First-principles data

Ga dangling bond (backed by two As and one O) with an added Cl near the Al₂O₃/cation-terminated In₀.₅Ga₀.₅As(001) interface, 0.3 Å into the In0.5Ga0.5As from interface 2, the lower cation-terminated (001) face of In0.5Ga0.5As against Al2O3 / TASK (remark: one site in one model; one charge is only metastable; a lower structure may be missing; the passivant also bonds to other atoms; the same calculation in HSE06 missed its lab check) / thermodynamic charge transition level ε(0/-2) referenced to the In₀.₅Ga₀.₅As valence band maximum: 1.22 eV
Ga vacancy near the pseudomorphic In₀.₅Ga₀.₅As/InP(001) interface, 5.2 Å into the In0.5Ga0.5As from interface 1, at a site bonded to 4 As / TASK (remark: one site in one model; a metastable level in HSE06; the same calculation in HSE06 missed its lab check) / thermodynamic charge transition level ε(-2/-3) referenced to the In₀.₅Ga₀.₅As valence band maximum: 0.52 eV